Q: What does HSE06 ΔSCF give for an N atom (bonded to 4 Si at 1.69 to 1.85 Å; 4.3 Å from the defect's centre; 3.4 Å into the amorphous Si3N4 from the interface at the N face (000-1) of Al0.25Ga0.75N) at an N vacancy (charge +3; 0.8 Å into the Al0.25Ga0.75N from the interface at the N face (000-1) of Al0.25Ga0.75N) in a stack of Si3N4 on the polar faces of Al0.25Ga0.75N (remark: atoms' shifts narrowly missed their lab check; one small model of the interface; includes this model's interface dipole)?
A: The core-level N 1s binding-energy shift (relative to the mean line inside the Al0.25Ga0.75N without the defect) is 1.85 eV.

Q: What does HSE06 give for the point defect Ni_Al in ordered AlSb₀.₁₂₅As₀.₈₇₅ (F4̄3m) (site 16e of an ordered alloy, neighbours 3×As and 1×Sb, ⟨d⟩ = 2.49 Å) (remark: less sure for a partly filled d or f shell; this method missed its lab check)?
A: The transition level above valence band (0/-1) is 0.49 eV and the transition level below conduction band (0/-1) is 1.17 eV.